{"compound": "4H-copper", "space_group": "P63/mmc", "method": "r2SCAN", "nearest neighbours (Cu–Cu) [Å]": 2.53}